Computed values

Within LDA+U, the (100) surface of Mg2Zn3S5 [Imm2] (5.8 Å film) (remark: doubtful: it includes the strain energy of another functional's geometry) is found to have a surface energy σ of 0.70 J/m2.
Within optPBE-vdW, the (010) face of NbTa$_{11}$ [Cmmm, #65] (13.9 Å slab) (remark: doubtful: it includes the strain energy of another functional's geometry) is found to have a surface energy σ of 2.47 J/m2.
The (100) surface of LaPdNiGe2 [P4/nmm] (6.3 Å film) was studied in optB88-vdW (remark: doubtful: it includes the strain energy of another functional's geometry), where its surface energy σ equals 1.39 J/m2.
The (010) surface of Co3Si [Cmcm] (11.0 Å film) was studied in PET-OMat-S (machine-learned potential), where its surface energy σ equals 2.43 J/m2.
Within r2SCAN+SOC, the (100) face of NbHf$_{4}$C$_{5}$ [I4/m, #87] (3.6 Å slab) (remark: doubtful: it includes the strain energy of another functional's geometry) is found to have a surface energy σ of 2.77 J/m2.
The (100) surface of Au2PdSn [I-4m2] (8.2 Å film) was studied in HSE06 hybrid DFT (remark: doubtful: it includes the strain energy of another functional's geometry), where its surface energy σ equals 0.94 J/m2.
Within DFT (PBEsol), the (10$\bar{1}$0) face of ZnRh$_{2}$Y$_{3}$Mg$_{3}$ [P$\bar{6}$2m, #189] (6.4 Å slab) is found to have a surface energy σ of 1.29 J/m2.
Within r2SCAN meta-GGA, the (110) face of Ru [Fm$\bar{3}$m, #225] (8.0 Å slab) is found to have a surface energy σ of 2.92 J/m2.
Within PET-OMAD-S (machine-learned potential), the (010) face of InPt$_{5}$ [Cmmm, #65] (17.9 Å slab) is found to have a surface energy σ of 2.05 J/m2.
The (001) surface of Ca2Ir2GaAl [C2/c] (6.2 Å film) was studied in SG4 (remark: doubtful: it includes the strain energy of another functional's geometry), where its surface energy σ equals 1.28 J/m2.
Within MS-PBEl, the (110) surface of RhSn4 [Ccce] (5.5 Å film) (remark: doubtful: it includes the strain energy of another functional's geometry) is found to have a surface energy σ of 0.55 J/m2.
The (11$\bar{2}$0) face of Al$_{2}$NiTi [P3m1, #156] (5.6 Å slab) was studied in r2SCAN meta-GGA, where its surface energy σ equals 1.49 J/m2.